DFT results

Calculations on gaseous CN (name: cyano radical) with ωB97M-V//ωB97X-D3(BJ) yield an adiabatic IP of 13.84 eV.

With r2SCAN+rVV10, we obtain for the etch step HCl(g) → Cl (on 1 Hf) + H (on 1 O) (HCl splitting its H-Cl bond, starting over Hf and O) on adsorbate-free amorphous HfO2 (surface area of 1.19 nm² per cell) (remark: not checked against measurements; no saddle was found; one patch of a glass that a learned potential made; the barrier from the intact adsorbed state is unknown) a barrier height measured from the initial state of the reaction path of 0.00 eV.